First-principles data

Crystal, Space group, Theory, Result
Na3Pd3Cd2, "P-62m, No. 189", DFT-r2SCAN, shortest Pd–Cd bond length 2.81 angstrom; minimum Na–Na interatomic distance 2.94 angstrom
germanium oxide (GeO2), "Fddd, No. 70", DFT-r2SCAN, shortest Ge–O bond length 1.72 angstrom
Sc6Bi5Te, "C2/m, No. 12", r²SCAN+rVV10, shortest Sc–Bi bond length 2.96 angstrom; shortest Sc–Te bond length 3.00 angstrom
LaMg3In2, "C2/m, No. 12", DFT-r2SCAN, shortest Mg–In bond length 2.90 angstrom; shortest La–In bond length 3.39 angstrom
LaCu3Se3, "P-31m, No. 162", DFT-r2SCAN, shortest Cu–Se bond length 2.43 angstrom; shortest La–Se bond length 3.00 angstrom
Ni6AgAl, "P4/mmm, No. 123", DFT-r2SCAN, shortest Ni–Al bond length 2.48 angstrom; minimum Ni–Ni interatomic distance 2.48 angstrom; shortest Ni–Ag bond length 2.54 angstrom
Ti3Bi, Cmcm, DFT-r2SCAN, minimum Ti–Ti interatomic distance 2.71 angstrom; shortest Ti–Bi bond length 2.89 angstrom
Y8Ni2S, C2/m, DFT-r2SCAN, shortest Y–S bond length 2.69 angstrom; shortest Y–Ni bond length 2.75 angstrom
V12MoSi3, "Pmmm, No. 47", DFT-r2SCAN, minimum V–V interatomic distance 2.28 angstrom; shortest V–Si bond length 2.59 angstrom; shortest V–Mo bond length 2.63 angstrom
ZrB12, Fm-3m, DFT-r2SCAN, minimum B–B interatomic distance 1.68 angstrom; shortest Zr–B bond length 2.75 angstrom
CaIn2Sb2, "R-3m, No. 166", r²SCAN+rVV10, minimum In–In interatomic distance 2.78 angstrom; shortest In–Sb bond length 2.87 angstrom; shortest Ca–Sb bond length 3.23 angstrom
Ca4PS2Cl, "I4/mmm, No. 139", DFT-r2SCAN, shortest Ca–P bond length 2.75 angstrom; shortest Ca–Cl bond length 2.86 angstrom; shortest Ca–S bond length 2.87 angstrom
Zn7Al, "I4/mmm, No. 139", DFT-r2SCAN, minimum Zn–Zn interatomic distance 2.72 angstrom; shortest Zn–Al bond length 2.74 angstrom
Cs2SiB4O9, C2, DFT-r2SCAN, shortest B–O bond length 1.36 angstrom; shortest Si–O bond length 1.61 angstrom; shortest Cs–O bond length 3.08 angstrom
Hf4InSiC2, "P-6m2, No. 187", DFT-r2SCAN, shortest Hf–C bond length 2.26 angstrom; shortest Hf–Si bond length 2.81 angstrom; shortest Hf–In bond length 3.12 angstrom
LaAtCl2, "P2_1/m, No. 11", r²SCAN+rVV10, shortest La–Cl bond length 2.95 angstrom; shortest La–At bond length 3.41 angstrom
Hf3As, C2/c, DFT-r2SCAN, shortest Hf–As bond length 2.71 angstrom
Y2MgCu, "P4/mmm, No. 123", DFT-r2SCAN, shortest Y–Cu bond length 2.99 angstrom; shortest Y–Mg bond length 3.39 angstrom
TlPuTiCl6, "C2/c, No. 15", r²SCAN+U+rVV10, shortest Ti–Cl bond length 2.54 angstrom; shortest Pu–Cl bond length 2.72 angstrom; shortest Tl–Cl bond length 3.14 angstrom
silver bismuth selenide (AgBiSe2), "P-3m1, No. 164", r²SCAN+rVV10, shortest Ag–Se bond length 2.87 angstrom; shortest Bi–Se bond length 2.96 angstrom
Ag3Bi3ZrSe8, "R-3m, No. 166", r²SCAN+rVV10, shortest Zr–Se bond length 2.73 angstrom; shortest Ag–Se bond length 2.82 angstrom; shortest Bi–Se bond length 2.93 angstrom
Rb3Ga2F9, "P6_3/mmc, No. 194", DFT-r2SCAN, shortest Ga–F bond length 1.82 angstrom; shortest Rb–F bond length 2.98 angstrom
Y2Te, "Pnma, No. 62", r²SCAN+rVV10, shortest Y–Te bond length 3.03 angstrom
LaYb4O(BO3)3, "Cm, No. 8", DFT-r2SCAN, shortest B–O bond length 1.38 angstrom; shortest Yb–O bond length 2.27 angstrom; shortest La–O bond length 2.34 angstrom